Computed values

| Formula | Space group | Functional | Mean Lu-site bond distance (CN = 8) [angstrom] |
|---|---|---|---|
| LuTaO4 | P2/c | GGA-PBE | 2.454 |